HISS+SOC run on PbSnS₂ in #12, (010) surface, 12.3 Å film (remark: doubtful: the cells may differ in a second way, such as a distortion that only some of them made, so their differences needn't come from the stated change) finished: E_vac − E_CBM = 3.66 eV
DFT-r2SCAN run on In₂Ga₄As₃Sb₃ in #157, (101̄0) surface, 6.4 Å film finished: E_vac − E_CBM = 4.35 eV
HSE12s run on orthorhombic LuFeO₃ in #62, (100) surface, 8.3 Å film finished: E_vac − E_CBM = 3.18 eV
DFT (LDA) run on InAl3PAs3 in P3m1, (11-20) surface, 8.1 Å film finished: E_vac − E_CBM = 3.88 eV
DFT-PBEsol run on BaMnP₂Se₈ in #147, (101̄0) surface, 10.5 Å film finished: E_vac − E_CBM = 5.15 eV
DFT-HSE06 run on Th₂S₂SeH₂, 2D form finished: E_vac − E_CBM = 4.16 eV
DFT-PBEsol run on Mg₅ZnO₆ in #115, (110) surface, 11.9 Å film finished: E_vac − E_CBM = 3.17 eV
BLYP run on BaCaCdAs₂ in #36, (110) surface, 8.6 Å film finished: E_vac − E_CBM = 2.07 eV
HSE03 run on Pb₄SnS₄Te in #160, (112̄0) surface, 4.2 Å film finished: E_vac − E_CBM = 3.07 eV
DFT-PBEsol run on Sr₂AsI, slab cut parallel to the (112̄0) plane, about 9 Å thick (on the ordered crystal's own axes) finished: E_vac − E_CBM = 2.39 eV
DFT-PBEsol run on ordered Cd₀.₅Hg₀.₅Te in #122, (110) surface, 6.9 Å film finished: E_vac − E_CBM = 3.95 eV
DFT-r2SCAN run on WMo₂Se₄Te₂ in #8, 2D form, 1 layer (remark: doubtful) finished: E_vac − E_CBM = 4.13 eV
r2SCAN+D3(BJ) run on HfSnO₄ in #13, (010) surface, 11.5 Å film finished: E_vac − E_CBM = 3.98 eV
TASK run on K2NaNbSe4 in I-42m, (100) surface, 12.0 Å film finished: E_vac − E_CBM = 3.43 eV
MS-B86bl run on RbAgO₂ in #15, (100) surface, 16.3 Å film finished: E_vac − E_CBM = 3.84 eV
DFT-HSE06 run on CaHI (calcium hydride iodide), Sr_Ca in a sheet, 25% Sr finished: E_vac − E_CBM = 2.42 eV
HISS run on Cd3HgO4 in Pmn21, (010) surface, 12.7 Å film finished: E_vac − E_CBM = 5.39 eV
sX-LDA run on ZrI₂ (zirconium diiodide), neutral V_I (site 2 of 2) in a sheet, 36-atom cell (remark: doubtful) finished: E_vac − E_CBM = 3.90 eV
mTASK run on Tl₂S₂Te in #36, (110) surface, 17.8 Å film finished: E_vac − E_CBM = 2.45 eV
DFT-HSE06 run on Ba₂AuP in #225, (110) surface, 11.0 Å film finished: E_vac − E_CBM = 2.19 eV
DFT-PBEsol run on ScCoP in #62, (010) surface, 3.7 Å film finished: E_vac − E_CBM = 3.41 eV
HSE06+D3 run on Ag₂CdP₂S₆ in #15, 2D form, 1 layer finished: E_vac − E_CBM = 3.54 eV
DFT-PBEsol run on LiCl (lithium chloride) in #136, (110) surface, 11.6 Å film finished: E_vac − E_CBM = 1.95 eV
PBEsol+SOC run on FrVTe2 in C2/c, (001) surface, 5.6 Å film finished: E_vac − E_CBM = 3.68 eV